Computed values

Within DFT-HSE06, MnFe(BO3)2 (space group P-1) is found to have a largest sphere-integrated Fe moment magnitude of 4.06 μ_B and a largest sphere-integrated Mn moment magnitude of 3.37 μ_B. Within DFT-HSE06, Co3V(PO4)4 (space group Pm) is found to have a largest sphere-integrated Co moment magnitude of 3.11 μ_B, a largest sphere-integrated V moment magnitude of 0.78 μ_B and a largest sphere-integrated O moment magnitude of 0.17 μ_B. Within DFT-HSE06, AgS2O6F2 (space group P-1) is found to have a largest sphere-integrated Ag moment magnitude of 0.59 μ_B. CsTiP2O7 (space group P21/c) was studied in DFT-HSE06, where its largest sphere-integrated Ti moment magnitude equals 0.72 μ_B. type-d KCuF3 was studied in DFT-HSE06, where its largest sphere-integrated Cu moment magnitude equals 0.81 μ_B. Measurements on KCuF3 (P4/mbm) find an ordered moment of 0.48 μB (polytype d, for Cu). AgCrF5 (silver chromium fluoride) (space group C2/m) was studied in DFT-HSE06, where its largest sphere-integrated Cr moment magnitude equals 2.40 μ_B and its largest sphere-integrated Ag moment magnitude equals 0.64 μ_B. Zn3Al24O40 (zinc aluminum oxide) (space group Cm) was studied in DFT-HSE06, where its largest sphere-integrated O moment magnitude equals 0.69 μ_B. CH8CuN2O5P2 (space group C2/c) was studied in DFT-HSE06, where its largest sphere-integrated Cu moment magnitude equals 0.79 μ_B.